Within DFT-r2SCAN, an In atom (bonded to 4 O; to 5 O without the defect; 2.22 Å from the defect) at an O vacancy holding one H (charge +1; as H on metal; the missing O was bonded to 1 In, 1 Ga and 2 Zn; nearest metals Ga at 1.9 Å, In at 2.2 Å, Zn at 2.3 Å, Zn at 2.5 Å and Zn at 3.6 Å) in melt-quenched amorphous InGaZnO$_{4}$ (quench rate 270 K/ps) (remark: not checked against measurements; a learned potential made the glass; includes a lasting rearrangement of the glass; without the cell's charged background, about 0.2 eV higher per unit of positive charge; with the core hole its sign may differ) is found to have an initial-state contribution to the In 1s binding energy shift from the average over In atoms in the defect-free film of 0.58 eV and an In 1s binding energy shift in the initial-state approximation, relative to the same atom without the defect of 0.43 eV.